Simulation summary

Task: estimate the r2SCAN+rVV10 result for MoTe₃O₉ (P31c).
Answer: density 5.62 g/cm³, energy above competing phases 21 meV/atom and cohesive energy 4.40 eV/atom

Task: estimate the strained cells' levels (r2SCAN, without spin-orbit coupling) result for BaPTe₃ (P2₁/c) (temperature: 900, bands: hse06, carriers: holes, doping: 19).
Answer: holes' deformation potential 0.7 eV

Q: What does DFT-r2SCAN give for Cu₁₂MgAl₃S₁₅Cl (R3m)?
A: The calculated band gap is 0.00 eV.

Q: What does DFT-HSE06 give for MgZn2N2 (C2/m)?
A: The calculated band gap is 0.95 eV.

Task: estimate the DFT-r2SCAN result for ScHf2Ir2PdBiSb2 (Imm2).
Answer: formation energy -0.95 eV per atom

Task: estimate the r2SCAN+rVV10 result for xenon dihydride (I4/mmm).
Answer: net magnetic moment 0.00 μB per atom

Task: estimate the DFT-PBEsol result for ScMgRhSn (F-43m).
Answer: formation energy -0.61 eV per atom

Task: estimate the DFT-r2SCAN result for CrV₃N₄ (chromium vanadium nitride) (P-6m2).
Answer: resistivity at 300 K of a square wire 8 nm wide in r2SCAN 14.7 μΩ cm

Task: estimate the r2SCAN+rVV10 result for Na₂ZnSnS₄ (sodium zinc tin sulfide) (Pc).
Answer: density 3.06 g/cm³, energy above competing phases 58 meV/atom and cohesive energy 3.43 eV/atom

Task: estimate the r2SCAN, of the electrons alone, at long wavelengths result for RbBaTiTaO6 (Cmc21).
Answer: birefringence 0.123 and refractive index 2.168

Task: estimate the r2SCAN+rVV10 result for Bi₂CuI₇ (bismuth copper iodide) (P1).
Answer: density 5.79 g/cm³, energy above competing phases 50 meV/atom and cohesive energy 2.34 eV/atom

Q: What does r2SCAN+rVV10, without spin-orbit coupling, at 300 K give for ZrSnSe3 (R-3)?
A: The density-of-states mass of the electrons is 2.55 mₑ and the density-of-states mass of the holes is 0.50 mₑ.

Q: What does Boltzmann equation in the hybrid HSE06 give for ordered MgSe₀.₅S₀.₅ (P-4m2) (temperature: 300)?
A: The mean lattice thermal conductivity at 300 K by the Boltzmann equation in HSE06 is 20.28 W/(m K), the lattice thermal conductivity in its worst direction at 300 K by the Boltzmann equation in HSE06 is 17.38 W/(m K), the ratio of the best direction's lattice thermal conductivity to the worst's at 300 K by the Boltzmann equation in HSE06 is 1.25, the mean width of the phonons, as a share of their frequency, at 300 K by the Boltzmann equation in HSE06 is 0.72 % and the share of the lattice thermal conductivity that is tunnelling between modes at 300 K by the Boltzmann equation in HSE06 is 0.40 %.

Q: What does Boltzmann equation in r2SCAN give for Bi₆IrO₁₂ (bismuth iridium oxide) (R-3) (temperature: 300)?
A: The mean width of the phonons, as a share of their frequency, at 300 K by the Boltzmann equation in r2SCAN is 4.05 % and the share of the lattice thermal conductivity that is tunnelling between modes at 300 K by the Boltzmann equation in r2SCAN is 20.50 %.

Task: estimate the r2SCAN's bands fitted to HSE06's (with spin-orbit coupling) result for SnGeTeSe (Pmn2₁) (temperature: 900, bands: hse06, carriers: holes, doping: 19).
Answer: band gap of the bands used, in HSE06 with spin-orbit coupling 0.79 eV

Q: What does DFT-PBEsol give for TiV₂B₆ (titanium vanadium boride) (Cmmm)?
A: The net magnetic moment is 0.00 μB per atom.